Calculations on a pair made of a nitrogen vacancy and a scandium substitutional on aluminum in 2H-AlN (charge -1, spin 1, about Cs symmetry) with DFT-HSE06 yield a total spin population on the Al atoms of 0.92 electrons, a total spin population on the N atoms of 0.42 electrons and a total spin population on the Sc atoms of 0.66 electrons.